Calculated properties

O on N's site near the interface of Si3N4 on the polar faces of Al0.25Ga0.75N, 4.1 Å into the Al0.25Ga0.75N from interface 1, the metal face, (0001), of Al0.25Ga0.75N against Si3N4 by HSE06 hybrid DFT (remark: one site in one model; shallow levels aren't counted) -> stable charge across the gap of Al0.25Ga0.75N 1 e